DFT results

an isolated pair of neutral O and Ni atoms, lowest electronic state found, head-on collision, by centre-of-mass energy; scalar-relativistic ωB97M-V (remark: not checked against measurements); distance of closest approach at 1 eV: 1.258 Å; distance of closest approach at 3 eV: 1.211 Å; distance of closest approach at 10 eV: 1.105 Å; distance of closest approach at 30 eV: 0.949 Å; distance of closest approach at 100 eV: 0.736 Å; distance of closest approach at 300 eV: 0.552 Å
pair of neutral Ag and Hg atoms in vacuum, lowest-energy electronic solution found, head-on encounter, energy as ECM; scalar-relativistic MP2 (remark: not checked against measurements; less sure, as one determinant describes the pair poorly); distance of closest approach at 300 eV: 1.009 Å
pair of neutral Nb and Bi atoms in vacuum, lowest-energy electronic solution found, head-on encounter, energy as ECM; scalar-relativistic LDA (remark: not checked against measurements); distance of closest approach at 300 eV: 0.996 Å; distance of closest approach at 1000 eV: 0.745 Å; distance of closest approach at 3000 eV: 0.543 Å
pair of neutral Ar and Os atoms in vacuum, lowest-energy electronic solution found, head-on encounter, energy as ECM; scalar-relativistic MP2 (remark: not checked against measurements; lacks spin-orbit coupling, which matters here); distance of closest approach at 1 eV: 2.298 Å; distance of closest approach at 3 eV: 1.955 Å; distance of closest approach at 10 eV: 1.616 Å; distance of closest approach at 30 eV: 1.348 Å; distance of closest approach at 100 eV: 1.071 Å
pair of neutral B and Xe atoms in vacuum, lowest-energy electronic solution found, head-on encounter, energy as ECM; scalar-relativistic CCSD(T) (remark: not checked against measurements); distance of closest approach at 1 eV: 2.195 Å; distance of closest approach at 3 eV: 1.841 Å; distance of closest approach at 10 eV: 1.500 Å; distance of closest approach at 30 eV: 1.215 Å; distance of closest approach at 100 eV: 0.898 Å; distance of closest approach at 1000 eV: 0.4145 Å
pair of neutral Y and Pd atoms in vacuum, lowest-energy electronic solution found, head-on encounter, energy as ECM; scalar-relativistic MP2 (remark: not checked against measurements); distance of closest approach at 1 eV: 1.750 Å; distance of closest approach at 3 eV: 1.687 Å; distance of closest approach at 10 eV: 1.552 Å; distance of closest approach at 30 eV: 1.370 Å; distance of closest approach at 100 eV: 1.131 Å; distance of closest approach at 300 eV: 0.910 Å
pair of neutral Co and As atoms in vacuum, lowest-energy electronic solution found, head-on encounter, energy as ECM; scalar-relativistic MP2 (remark: not checked against measurements; far from CCSD(T), as second order isn't enough); distance of closest approach at 1 eV: 1.557 Å; distance of closest approach at 3 eV: 1.505 Å; distance of closest approach at 10 eV: 1.384 Å; distance of closest approach at 30 eV: 1.215 Å
pair of neutral Te and Bi atoms in vacuum, lowest-energy electronic solution found, head-on encounter, energy as ECM; scalar-relativistic MP2 (remark: not checked against measurements; lacks spin-orbit coupling, which matters here); distance of closest approach at 1 eV: 2.114 Å; distance of closest approach at 3 eV: 2.028 Å; distance of closest approach at 10 eV: 1.849 Å; distance of closest approach at 30 eV: 1.612 Å; distance of closest approach at 100 eV: 1.316 Å